When a Zn atom (bonded to 4 O; to 5 O without the defect; 1.81 Å from the defect) at an O vacancy (charge 0; the missing O was bonded to 1 In, 1 Ga and 2 Zn; nearest metals Zn at 1.7 Å, In at 1.7 Å, Zn at 1.8 Å, Ga at 2.4 Å and Ga at 3.6 Å) in non-crystalline In–Ga–Zn oxide with [In]:[Ga]:[Zn] = 1:4:1 is calculated with LAK on r2SCAN geometries (remark: such values missed their lab check; a learned potential made the glass; the sign means little, as η is near 1), the C_Q (e²qQ/h) of ⁶⁷Zn is -17.9 MHz.

When an O atom (neighbours Zn at 1.95 Å (which has 4 O), Zn at 2.00 Å (4 O), In at 2.10 Å (5 O), Zn at 2.45 Å (3 O); 3.34 Å from the defect) at an O vacancy (charge 0; the missing O was bonded to 1 In and 2 Zn; nearest metals Zn at 1.6 Å, Zn at 1.6 Å, In at 1.9 Å, Zn at 3.3 Å and Zn at 3.4 Å) in a-InZnO (In:Zn = 1:2) is calculated with r2SCAN ΔSCF (remark: not checked against measurements; a learned potential made the glass), the ΔE<sub>B</sub>(O 1s) with respect to the pristine-film O average is 0.14 eV.

When an O atom (of a hydroxyl; neighbours Zn at 2.02 Å (which has 4 O), Zn at 2.09 Å (4 O), In at 2.33 Å (6 O); H at 0.967 Å; 0.97 Å from the defect) at interstitial H (charge +1; as a hydroxyl; nearest metals Zn at 2.4 Å, Zn at 2.5 Å, Zn at 2.5 Å, In at 2.8 Å and Zn at 2.9 Å) in a-InZnO (In:Zn = 2:1) (1 eV smearing, energy calibration from the experimental ZnO peak position) is calculated with r2SCAN with a full core hole (remark: such values missed their lab check; a learned potential made the glass), the O K-edge absorption onset at a cross section of 0.25 Mb is 532.83 eV, the centroid energy of the O K-edge absorption spectrum between 528 and 548 eV is 539.10 eV, the position of the 1st of 2 absorption peaks at the O K edge is 537.0 eV and the photon energy of O K-edge absorption peak 2 of 2 is 538.8 eV.

When an O atom (bonded to 3 Ga at 1.81 to 2.05 Å) (the higher in coupling of 2 such) in amorphous Ga2O3 (defect-free, quenched sample 8) is calculated with LAK on r2SCAN geometries (remark: such values missed their lab check; a learned potential made the glass), the ¹⁷O quadrupole coupling C_Q (eQV_zz/h) is 4.98 MHz.

We ran HSE06 on r2SCAN geometries on an In atom (bonded to 6 O; 3.39 Å from the defect) at interstitial H (charge +1; as a hydroxyl; nearest metals Ga at 2.3 Å, In at 2.5 Å, Zn at 2.5 Å, In at 2.8 Å and In at 3.4 Å) in amorphous InGaZnO4 (remark: such values missed their lab check, which had only other elements; a learned potential made the glass; includes a lasting rearrangement of the glass) and found that its C_Q(¹¹⁵In) is -249 MHz.

When a primary Ga recoil in gallium antimonide (GaSb) (space group F-43m, cubic) (144-atom simulation box at 0 K, one trajectory at recoil energy 24.8 eV, 4 bonded Sb neighbours, knock-on along [-1 0.15 0.55] at 46° to the direction towards one of them, Sb atom 4.9 Å forward along the recoil axis and 1.2 Å off it) is calculated with r2SCAN molecular dynamics, the E<sub>pot</sub>(t = 59.18 fs) − E<sub>pot</sub>(perfect crystal) is 10.42 eV, the E<sub>pot</sub>(t = 86.93 fs) − E<sub>pot</sub>(perfect crystal) is 9.18 eV, the E<sub>pot</sub>(t = 131.98 fs) − E<sub>pot</sub>(perfect crystal) is 14.34 eV, the E<sub>pot</sub>(t = 193.94 fs) − E<sub>pot</sub>(perfect crystal) is 17.63 eV, the E<sub>pot</sub>(t = 291.44 fs) − E<sub>pot</sub>(perfect crystal) is 17.57 eV and the E<sub>pot</sub>(t = 433.94 fs) − E<sub>pot</sub>(perfect crystal) is 14.66 eV.

We ran HSE on Al<sub>Si</sub>-Na<sub>i</sub> in α-quartz silica (space group P3<sub>2</sub>21, trigonal) (charge +1, spin 1/2, about C1 symmetry, nucleus: O with 1 Si at 1.68 Å and 1 Al at 1.81 Å, with the most spin) (remark: HSE06, which gave the structure, may spread the hole too far) and found that its principal component of A(¹⁷O) with the smallest absolute value is 58.3 MHz, its ¹⁷O A-tensor eigenvalue of intermediate magnitude is 58.7 MHz, its largest-magnitude principal value of the ¹⁷O hyperfine tensor is -245 MHz and its A<sub>iso</sub>^core(¹⁷O) is 84.8 MHz.

When the recoil ejection of HfBr from the surface of Br-substituted a-HfO<sub>2</sub> that started with 6.7 OH per nm², with 1.7 Br per nm² replacing OH (center-of-mass impulse on HfBr along the outward normal, with its Hf atom 2.58 Å below the highest atom and 5 Hf-O bonds to the substrate, cell area 1.19 nm², T = 0 K) is calculated with r²SCAN (remark: not checked against measurements; a learned potential made the glass), the unrelaxed removal energy of neutral HfBr (all atoms fixed) is 20.12 eV.

We ran PBE0-D3(BJ)/SMD//B3LYP-D4 with no outer waters and a literature proton hydration energy on the aqueous half-reaction [VOF(OH)2] + H2O + e⁻ ⇌ [VOF(OH)2(H2O)]⁻ (remark: the same calculation in ωB97M-V/SMD missed its lab check; the method's mean absolute error on like measurements is 0.38 V) and found that its standard electrode potential relative to the standard hydrogen electrode (SHE) is 0.21 V.

When the aqueous equilibrium [TiO(OH)4]²⁻ + C6H5NO2 ⇌ [TiO(C6H4NO2)(OH)3]²⁻ + H2O (ligand, in any protonation state: picolinate) is calculated with PBE0-D3(BJ)/SMD//B3LYP-D4 with no outer waters (remark: not checked against measurements, and ωB97M-V/SMD's mean absolute error on binding constants is 9.3 log units), the decimal logarithm of the equilibrium constant K at 25 °C is 8.0.

We ran r2SCAN+rVV10//rev-vdW-DF2 on SiH<sub>2</sub>CH<sub>3</sub> coadsorbed with a pre-existing acetylacetonate adlayer (1.9 acac per nm²) on a Ni/Si-terminated NiSi(111) slab (1.54 nm² cell, acac: acetylacetonate) (remark: the same calculation in rev-vdW-DF2 missed its lab check on clean surfaces) and found that its E<sub>form</sub> (ref. CH<sub>4</sub>(g), SiH<sub>4</sub>(g), H<sub>2</sub>(g)) is -0.70 eV.

We ran r²SCAN on an In atom (bonded to 6 O; 3.70 Å from the defect) at an O vacancy (charge +2; the missing O was bonded to 3 Ga; nearest metals Ga at 1.9 Å, Ga at 1.9 Å, Ga at 2.0 Å, Ga at 3.5 Å and Ga at 3.6 Å) in amorphous In-Ga oxide (In:Ga = 1:5) (remark: not checked against measurements; a learned potential made the glass; without the cell's charged background, about 0.2 eV higher per unit of positive charge; with the core hole its sign may differ) and found that its initial-state indium 1s core-electron binding energy minus its mean value in the film without defects is -0.10 eV and its In 1s binding energy shift without final-state effects, relative to the same atom in the absence of the defect is 0.30 eV.

We ran transition-state theory with Eckart tunneling on CCSD(T)//ωB97X-D3(BJ) on the protolytic elimination of H<sub>2</sub> from SiHCl<sub>2</sub>N(CH<sub>3</sub>)<sub>2</sub> + HCl to form SiCl<sub>3</sub>N(CH<sub>3</sub>)<sub>2</sub> in the gas phase (remark: the same calculation in ωB97M-V missed its lab check on rates) and found that its base-10 logarithm of the limiting high-pressure rate constant k<sub>∞</sub> in cm³ molecule⁻¹ s⁻¹ at 100 °C is -36.5, its base-10 logarithm of the limiting high-pressure rate constant k<sub>∞</sub> in cm³ molecule⁻¹ s⁻¹ at 200 °C is -31.7, its base-10 logarithm of the limiting high-pressure rate constant k<sub>∞</sub> in cm³ molecule⁻¹ s⁻¹ at 300 °C is -28.5 and its base-10 logarithm of the limiting high-pressure rate constant k<sub>∞</sub> in cm³ molecule⁻¹ s⁻¹ at 400 °C is -26.2.

When a Cl<sub>i</sub> center in vanadium nitride (VN) (space group P-6m2, hexagonal) (lowest-energy site, Cl kicks out N and occupies its site, Cl coordinated by 6 V and 9 N, host N displaced off-lattice, Cl referenced to HCl with H<sub>2</sub> as by-product) is calculated with r²SCAN (remark: not checked against measurements; the lowest interstitial has a host atom off its site, which may take a high barrier to reach; in the undisturbed crystal it would dissolve less, bind to vacancies much more strongly and perhaps move faster; the small cell strains the interstitial, raising its energy), the energy of solution ΔE<sub>sol</sub> (ZPE not included) is 9.57 eV and the dissolution energy including zero-point vibrational energy is 9.60 eV.

When an O atom (neighbours Ga at 1.85 Å (which has 4 O), Ga at 1.86 Å (5 O), Zn at 2.08 Å (4 O); 3.37 Å from the defect) at an O vacancy with one H 3.9 Å away (charge -1; as H on metal; the missing O was bonded to 1 In and 2 Ga; the metals nearest to the vacant site are In at 1.4 Å, Ga at 1.7 Å, Zn at 2.2 Å, Ga at 2.8 Å and Zn at 3.6 Å) in amorphous In-Ga-Zn oxide (In:Ga:Zn = 1:2:1) is calculated with r²SCAN (remark: such values missed their lab check; a learned potential made the glass; metals trap two of the electrons, and in HSE06 such forms are almost never as stable as charge +1), the ¹⁷O quadrupole coupling C_Q (eQV_zz/h) is 4.30 MHz and the asymmetry η<sub>Q</sub> of the quadrupole coupling tensor is 0.60.

We ran HSE on Sn<sub>Ga</sub>-V<sub>Ga</sub> in gallium arsenide (GaAs) (charge 0, spin 1, about Cs symmetry, nucleus: Ga with 4 As at 2.44 to 2.47 Å, 4.58 Å from the atom with the most spin, mean of 2 alike) (remark: probably depends on the cell's size) and found that its Voronoi atomic spin population ρ is 0.008 electrons, its atomic s spin population ρ<sub>s</sub> (PAW sphere) is -0.003 electrons, its p-projected spin magnetization within the atom's PAW sphere is 0.001 electrons and its d-orbital spin population in the atom's PAW sphere is 0.006 electrons.

We ran harmonic transition-state theory on rev-vdW-DF2 on the reaction Ir(C2H4)2(Cp)* → Ir(C2H4)2* + (Cp)* on Ir(111) precovered with 5.6 CO per nm² (in-plane cell area 1.61 nm²) (remark: this method missed its lab check on clean surfaces' barriers; DFT didn't follow the whole path; may be too fast, as any rise to the separated fragments isn't counted) and found that its lg(k<sub>fwd</sub>/s⁻¹) at 200 °C is 3.3, its lg(k<sub>fwd</sub>/s⁻¹) at 300 °C is 4.7 and its lg(k<sub>fwd</sub>/s⁻¹) at 400 °C is 5.7.

We ran HSE on C<sub>O</sub>-Cu<sub>i</sub> in alpha-alumina (space group R-3c, rhombohedral) (charge +1, spin 1, about C1 symmetry, nucleus: O with 4 Al at 1.84 to 2.03 Å, 2.58 Å from the atom with the most spin) and found that its p-projected spin magnetization within the atom's PAW sphere is 0.040 electrons.

We ran optB88-vdW//rev-vdW-DF2 on the surface reaction TaF(a) → Ta(a) + F(a) over Al-terminated Al<sub>3</sub>Ta(110) precovered by F at 8.6 per nm² (in-plane cell area 1.4 nm²) (remark: the same calculation in rev-vdW-DF2 missed its lab check on clean surfaces' barriers; the barrier may be too high, as the path starts above the reactants' lowest state; the saddle has no imaginary mode on a rigid slab; the surface itself rearranges; the layer rearranges into a higher form than its reference, and a lower one may exist) and found that its transition-state energy relative to that on the clean surface, both referenced to the gas phase is 1.49 eV.

We ran r2SCAN+rVV10 on SiHCl<sub>3</sub> on a single free h-BN sheet (molecular adsorption, coverage 0.74 nm⁻²) and found that its Q<sub>Bader</sub>(adsorbate), net is 0.00 e and its vacuum level shift upon adsorption is -0.21 eV.

When wurtzite ZnO with Li on 25% of the cation sites and B on 25% of the cation sites (stress-free, one quasi-random Zn24Li12B12O48 cell) is calculated with r2SCAN+rVV10, the mean u parameter is 0.3882.

When Mg on Si's site next to interstitial C in 4H-SiC (space group P63mc) (4H polytype, charge +1, spin 1/2, on the quasi-cubic site of Si, about Cs symmetry, nucleus: Mg with 5 C at 1.89 to 2.11 Å and 3 Si at 2.32 to 2.55 Å, part of the defect, 1.91 Å from the atom with the most spin) is calculated with PBEsol on HSE06 geometries (remark: the isotropic part lacks core polarization), the ²⁵Mg isotropic hyperfine coupling constant is -2.77 MHz and the ²⁵Mg axial hyperfine parameter b (A∥ = a + 2b) is -1.26 MHz.

When a Cr<sub>B</sub> center in cubic boron arsenide (spin magnetic moments of 2 and 3 μB in charge states +1 and 0, respectively) is calculated with DD-r2SCAN (remark: may be a broken-symmetry spin state), the configuration coordinate displacement ΔQ for the +1/0 transition is 2.66 amu^½ Å and the max. atomic displacement, +1/0 is 0.20 Å.

When Sb<sub>Ge</sub>-V<sub>Ge</sub> in germanium (Ge) (charge state -1, total spin S = 1, near-C₃ᵥ symmetry, experimental lattice constants) is calculated with HSE (remark: the ground state is unsure; probably depends on the cell's size), the combined contribution of all germanium atoms to the net spin magnetisation is 1.99 electrons and the combined contribution of all antimony atoms to the net spin magnetisation is 0.01 electrons.

When CH<sub>3</sub>CH<sub>2</sub>I* dissociation to C<sub>2</sub>H<sub>5</sub>* + I* on Cl/Ru(0001) with 5.9 Cl atoms/nm² (in-plane cell area 1.02 nm²) is calculated with r2SCAN+rVV10//rev-vdW-DF2 (remark: the same calculation in rev-vdW-DF2 missed its lab check on clean surfaces' barriers; any barrier to entering the layer is left out), the transition-state energy referenced to the vapor-phase reactant is -0.24 eV.

When V_Ga near the HfO<sub>2</sub>/GaAs(110) interface (7.1 Å into the GaAs from interface 2, lower (110) GaAs surface against HfO<sub>2</sub>, 4 As nearest neighbours) is calculated with TASK (remark: one site in one model; a metastable level in HSE06; the defect moves or rebonds away from this site; the same calculation in HSE06 missed its lab check), the +3/+2 CTL relative to the GaAs VBM is 0.18 eV, the +1/0 CTL relative to the GaAs VBM is 0.73 eV and the +1/-1 CTL relative to the GaAs VBM is 0.21 eV.

We ran harmonic transition-state theory on r2SCAN+rVV10//rev-vdW-DF2 on SiClI<sub>2</sub>* → SiClI* + I* on the Si-terminated Mo<sub>5</sub>Si<sub>3</sub>(110) surface (remark: the same calculation in rev-vdW-DF2 missed its lab check on barriers; further bonds break past the saddle) and found that its lg(k<sub>fwd</sub>/s⁻¹) at 200 °C is 10.8, its lg(k<sub>fwd</sub>/s⁻¹) at 300 °C is 11.1, its lg(k<sub>fwd</sub>/s⁻¹) at 400 °C is 11.4 and its log10 k<sub>b</sub> (s⁻¹ per site, unit coverages) at 300 °C is 0.7.

When interstitial C (charge +1; spin moment 1 μB; 0.9 Å into the 4H-SiC from the interface; nearest its centre are C at 0.0 Å, C at 1.5 Å and C at 1.5 Å) in a stack of SiO<sub>2</sub>/4H-SiC(1-100) is calculated with PBEsol on HSE06 geometries (remark: atoms' shifts narrowly missed their lab check; one small model of the interface; includes a wider rearrangement of the stack; atoms move off their sites), the initial-state Si 2p core-level shift (CLS) in binding energy due to the defect for a single atom at 2.9 Å from its centre (lower in value of 2 inequivalent sites there) is 0.62 eV, the defect-induced Si 2p BE shift without final-state effects (one atom 2.9 Å from the defect center, higher signed value of the 2 site types there) is 0.85 eV, the initial-state Si 2p core-level shift (CLS) in binding energy due to the defect for a single atom at 3.0 Å from its centre (lower in value of 2 inequivalent sites there) is 0.47 eV, the defect-induced Si 2p BE shift without final-state effects (one atom 3.0 Å from the defect center, higher signed value of the 2 site types there) is 0.53 eV, the defect-induced C 1s core-level binding-energy shift without final-state effects, for an individual atom 3.0 Å from the defect centre is 0.36 eV and the initial-state Si 2p core-level shift (CLS) in binding energy due to the defect for a single atom at 3.1 Å from its centre (lower in value of 2 inequivalent sites there) is 0.77 eV.

When Bi on In's site in InAl3As4 (space group P-43m) (an ordered alloy) is calculated with r2SCAN with HSE06 band edges, the ZPL of the conduction-band-to-defect transition (initial charge state +1) is 1.14 eV, the relaxation energy for electron capture in charge state +1 is 0.14 eV, the average vibrational quantum for electron capture by a centre of charge +1 is 33 meV, the lower limit of the Huang-Rhys parameter for electron capture at q = +1 is 4.3, the classical CC-diagram barrier to nonradiative electron trapping by a defect of charge +1 is 1.76 eV and the photoluminescence linewidth at 300 K for recombination of a conduction-band electron with the defect in charge state +1 is 0.21 eV.

We ran r²SCAN on an O atom (bonded to 3 Ga; 2.75 Å from the defect) at an O vacancy (charge +2; the missing O was bonded to 3 Ga; nearest metals Ga at 1.7 Å, Ga at 2.4 Å, Ga at 2.7 Å, Ga at 2.9 Å and Ga at 3.2 Å) in a-GaZnO (Ga:Zn = 5:1) (remark: such values missed their lab check; a learned potential made the glass) and found that its ¹⁷O quadrupole coupling C_Q (eQV_zz/h) is 6.15 MHz and its asymmetry η<sub>Q</sub> of the quadrupole coupling tensor is 0.48.

When a C atom (in C4H12O4Ti; bonded to 3 H and O; C-O 1.40 Å; one of 3 alike) of reacted Ti(OMe)4 (turned into C4H13O5Ti (with OH from the slab, on Si)) on (2×1)-reconstructed Si(100) surface with one Si–OH and one Si–H per dimer, all Si–OH on the same side of the row (surface concentration Γ = 0.85 nm⁻²) is calculated with HSE06 ΔSCF on r2SCAN+rVV10 geometries (remark: not checked against measurements; the surface is metastable, as it has a lower form; other products may be lower), the core-level C 1s binding-energy shift (relative to C bonded to 3 H and O in gaseous Ti(OMe)4) is -0.65 eV.

We ran G0W0@ωB97X-D3(BJ)//ωB97X-D3(BJ) on gaseous WO2(OEt)2 (name: diethoxodioxotungsten) (remark: not checked against measurements) and found that its vertical ionization energy from occupied level 19 (counted from the HOMO, degenerate levels as one) is 31.2 eV.